Within DFT-PBEsol, O6 Sn1 Te2 [P2$_{1}$/c, monoclinic] (remark: doubtful) is found to have a hole mass (harmonic mean over directions) of 2.829 m_e. Al4 As2 P1 Sb1 [Cm, monoclinic] was studied in PBE+D3(BJ), where its hole mass (harmonic mean over directions) equals 0.247 m_e. Al1 Ga2 N6 Sc3 [Cm, monoclinic] (+1.6% biaxial strain parallel to (100)) was studied in DFT-PBEsol, where its hole mass (harmonic mean over directions) equals 0.795 m_e. Within DFT (LDA), As2 Ga2 In1 P1 [Imm2, orthorhombic] (-3% biaxial strain parallel to (001)) is found to have a hole mass (harmonic mean over directions) of 0.075 m_e, an energy relative to the unstrained cell of 15.23 meV/atom and a mean in-plane stress, positive in tension of -3.629 GPa. Within DFT-PBEsol, Zn2Al3InSe8 [C2] (remark: doubtful) is found to have a hole mass (harmonic mean over directions) of 0.335 m_e. Within DFT-PBE, HfZr3O8 [C2/c] (remark: doubtful) is found to have a hole mass (harmonic mean over directions) of 1.298 m_e. Al1 As1 (-0.75% [111] uniaxial strain) was studied in DFT-PBE, where its hole mass (harmonic mean over directions) equals 0.228 m_e, its energy relative to the unstrained cell equals 0.523 meV/atom and its uniaxial stress, positive in tension equals -0.917 GPa. berlinite AlPO$_{4}$ (+2% biaxial strain parallel to (0001)) was studied in DFT (LDA) (remark: doubtful), where its hole mass (harmonic mean over directions) equals 3.702 m_e. Within PW91, CdHg5S6 [C2] is found to have a hole mass (harmonic mean over directions) of 1.617 m_e. Within WC, Li8 O6 Pb1 [R$\bar{3}$, rhombohedral] (+0.8% [0001] uniaxial strain) (remark: doubtful) is found to have a hole mass (harmonic mean over directions) of 1.557 m_e. ZrSn2N4 [R3m] was studied in DFT-PBEsol, where its hole mass (harmonic mean over directions) equals 1.229 m_e, its shear modulus (Hill average) equals 82.46 GPa, its Young's modulus (Hill average) equals 215.6 GPa, its elastic constant C11 equals 314.8 GPa and its elastic constant C12 equals 132.7 GPa. Al3 As2 In1 P2 [Pmm2, orthorhombic] (+0.8% [100] uniaxial strain) was studied in PBEsol+D3, where its hole mass (harmonic mean over directions) equals 0.250 m_e. MgZnSi2N4 [P21] (-1.5% uniaxial strain along [001]) was studied in DFT-PBE (remark: doubtful), where its hole mass (harmonic mean over directions) equals 1.341 m_e. Al3 Ga1 In2 N6 [Cm, monoclinic] was studied in DFT-PBEsol, where its hole mass (harmonic mean over directions) equals 1.334 m_e. Within DFT-r2SCAN, Li1 Na1 Nb1 O6 Ta1 [R3, rhombohedral] is found to have a hole mass (harmonic mean over directions) of 3.108 m_e. TiO2(B) [C2/m] (-3% biaxial strain in the (001) plane) was studied in GFN1-xTB (tight binding) (remark: doubtful), where its hole mass (harmonic mean over directions) equals 2.803 m_e. As measured, unstrained TiO2 (anatase, I41/amd) has a hole mass of 0.8 m_e (298 K). S1 Se1 W1 [P$\bar{6}$m2, hexagonal] (+2.4% (0001) biaxial strain, out-of-plane dimension fixed) was studied in GFN1-xTB (tight binding), where its hole mass (harmonic mean over directions) equals 0.697 m_e, its energy relative to the unstrained cell equals 13.76 meV/atom and its mean in-plane stress, positive in tension equals 4.901 GPa. Cl1 Cs1 Ge1 I2 [Pmm2, orthorhombic] was studied in DFT-PBEsol, where its hole mass (harmonic mean over directions) equals 0.091 m_e. cubic PbZrO$_{3}$ was studied in DFT-PBEsol (remark: doubtful), where its hole mass (harmonic mean over directions) equals 1.590 m_e. Within DFT-PBE, Ba1 O6 Pb1 Ti2 [Pmm2, orthorhombic] (remark: doubtful) is found to have a hole mass (harmonic mean over directions) of 1.447 m_e. Within r2SCAN+D3(BJ), Al8Te2Se3S3 [Cm] (-0.75% biaxial strain in the (100) plane) is found to have a hole mass (harmonic mean over directions) of 0.400 m_e, an energy relative to the unstrained cell of 1.108 meV/atom and a mean in-plane stress, positive in tension of -0.918 GPa. Ba1 Mg1 O6 Ti2 [Pmm2, orthorhombic] was studied in revTPSS (remark: doubtful), where its hole mass (harmonic mean over directions) equals 1.553 m_e. Al1 Ga2 O6 Sc1 [R3, rhombohedral] (+3.6% shear, axes [11$\bar{2}$0] and [1$\bar{1}$00]) was studied in revPBE, where its hole mass (harmonic mean over directions) equals 1.957 m_e. K2Te [Fm-3m] was studied in WC (remark: doubtful), where its hole mass (harmonic mean over directions) equals 8.014 m_e. O4 Si1 Ti1 [P2/c, monoclinic] (at p = 8 GPa) was studied in DFT-PBEsol (remark: doubtful), where its hole mass (harmonic mean over directions) equals 1.586 m_e. Within LAK, Ge3 Si5 [P$\bar{4}$3m, cubic] (at p = 2 GPa) is found to have a hole mass (harmonic mean over directions) of 0.192 m_e. O6 Pb2 Ti1 Zr1 [Pmm2, orthorhombic] (+3.38% shear, axes [100] and [001]) was studied in DFT (LDA) (remark: doubtful), where its hole mass (harmonic mean over directions) equals 0.489 m_e. Hf1 O5 W1 [Pmn2$_{1}$, orthorhombic] (at p = 4 GPa) was studied in TPSS (remark: doubtful), where its hole mass (harmonic mean over directions) equals 3.363 m_e. Within PW91, a 2D sheet of Cd1 I2 is found to have a hole mass (harmonic mean over directions) of 0.752 m_e. Within DFT-r2SCAN, Bi1 Li1 O12 V4 [P$\bar{1}$, triclinic] (at p = 7.5 GPa) is found to have a hole mass (harmonic mean over directions) of 0.852 m_e. Within DFT-PBE, Al1 N3 Sc1 Y1 [Cm, monoclinic] is found to have a hole mass (harmonic mean over directions) of 0.415 m_e. Within DFT-r2SCAN, Mo1 Te4 W1 [P$\bar{6}$m2, hexagonal] (remark: doubtful) is found to have a hole mass (harmonic mean over directions) of 0.541 m_e.